First-principles data

RPBE predicts that atomic F adsorbed on θ-TaN(0001), with a full layer of NH in the places of the next N (coverage 1.12 per nm²) (remark: an idealized termination; at best metastable, as a reacted form is lower in r2SCAN+rVV10; a bond of the surface opens) has a shortest bond from adsorbate F to surface Ta of 1.95 Å.